Calculated properties

Task: estimate the PBEsol on HSE06 geometries result for Fe on Ga's site next to Sc on Ga's site in wurtzite GaN (P63mc) (charge 0, spin 5/2, about C1 symmetry, nucleus: Ga with 4 N at 1.94 to 1.96 Å, 3.2 Å from the atom with the most spin).
Answer: ⁶⁹Ga quadrupolar coupling constant C_Q -5.28 MHz and Voronoi spin population of the atom 0.015 electrons

Task: estimate the PBEsol on HSE06 geometries result for Re incorporated on the Ga sublattice in beta-gallium oxide (charge +1, spin 3/2, on the Ga site with 6 O at a mean 2.00 Å, about Cs symmetry, nucleus: Ga with 4 O at 1.82 to 1.85 Å, 3.39 Å from the atom with the most spin, mean of 2 alike).
Answer: ⁶⁹Ga quadrupolar coupling constant C_Q -20.5 MHz and Voronoi spin population of the atom 0.008 electrons

Q: What does hybrid DFT (HSE06) give for a K interstitial next to Ga incorporated on the Si sublattice in α-quartz silica (P3221) (charge +1, spin 1/2, about C1 symmetry, nucleus: Ga with 4 O at 1.75 to 1.93 Å, part of the defect, 1.93 Å from the atom with the most spin) (remark: HSE06, which gave the structure, may spread the hole too far)?
A: The ⁶⁹Ga quadrupolar coupling constant C_Q is 52.9 MHz, the asymmetry parameter η is 0.72, the Voronoi spin population of the atom is -0.011 electrons, the spin-up minus spin-down s occupation in the atom's PAW sphere is -0.005 electrons and the p-orbital spin population in the atom's PAW sphere is -0.011 electrons.

Q: What does DD-PBE0 on HSE06 geometries give for a vacancy on the O sublattice next to Ga incorporated on the Ge sublattice in rutile germanium dioxide (P42/mnm) (charge 0, spin 1/2, about Cs symmetry, nucleus: Ga with 5 O at 1.86 to 1.95 Å, part of the defect, 2.95 Å from the atom with the most spin) (remark: this charge is never the stable one)?
A: The ⁶⁹Ga quadrupolar coupling constant C_Q is 25.1 MHz and the Voronoi spin population of the atom is 0.079 electrons.

Q: What does PBEsol on HSE06 geometries give for a Cu interstitial next to Ga incorporated on the Al sublattice in alpha-alumina (charge +3, spin 1, about C1 symmetry, nucleus: Ga with 6 O at 1.85 to 2.20 Å, part of the defect, 3.78 Å from the atom with the most spin)?
A: The ⁶⁹Ga quadrupolar coupling constant C_Q is 16.6 MHz and the Voronoi spin population of the atom is 0.003 electrons.

Task: estimate the PBEsol on HSE06 geometries result for Rh incorporated on the Ga sublattice in IGZO (InGaZnO4) (P2/m) (Ga and Zn ordered in rows, charge -1, spin 1/2, about Cs symmetry, nucleus: Ga with 5 O at 1.92 to 1.98 Å, 3.1 Å from the atom with the most spin).
Answer: ⁶⁹Ga quadrupolar coupling constant C_Q -13.1 MHz and Voronoi spin population of the atom 0.000 electrons

Task: estimate the hybrid DFT (HSE06) result for Hf incorporated on the Zr sublattice next to Ga incorporated on the Zr sublattice in monoclinic zirconia (charge 0, spin 1/2, about C1 symmetry, nucleus: Ga with 6 O at 1.91 to 2.17 Å, part of the defect, 2.17 Å from the atom with the most spin) (remark: a lower, rearranged state exists).
Answer: ⁶⁹Ga quadrupolar coupling constant C_Q 24.4 MHz, asymmetry parameter η 0.39, Voronoi spin population of the atom -0.007 electrons, spin-up minus spin-down s occupation in the atom's PAW sphere -0.002 electrons, p-orbital spin population in the atom's PAW sphere -0.005 electrons and N_d↑ − N_d↓ in the atom's PAW sphere -0.001 electrons